Calculated properties

Calculations on iPrOH adsorbed on bare rutile TiO2(110) (adsorbed without dissociation, 0.87/nm²) with r²SCAN+rVV10 yield a minimum O-Ti distance between adsorbate O and surface Ti of 2.13 angstrom, a shortest H···O hydrogen-bond distance in O-H···O, adsorbate as donor of 1.90 angstrom, a largest change in C–O bond distance upon adsorption of 0.028 angstrom and a largest change in O–H bond distance upon adsorption of 0.024 angstrom.